Computed values

Calculations on the reaction CH2CCH(CH2)O* + O* → CH2CH(O)CCH* + OH* on Rh(100) with RPBE//rev-vdW-DF2 (remark: a lower path, on which other bonds change too, may exist) yield an activation barrier with respect to the separately adsorbed reactants of 1.09 eV.